Calculated properties

Pu2Pt2In (P4/mbm, #127), (100) surface, film thickness 3.8 Å by r2SCAN+SOC (remark: not the ground state) → magnetic moment 2.2 μB/atom
Cd4FeOSe4 (I-4, #82), (100) surface, film thickness 13.6 Å by PBEsol → magnetic moment 0.4 μB/atom
MoVPt2Se8 (P2, #3) by HSE06 (remark: doubtful) → magnetic moment 0.1 μB/atom
BaMnP2Se8 (P-3), (10-10) surface, 5.3 Å film by EV93 (remark: doubtful) → magnetic moment 0.3 μB/atom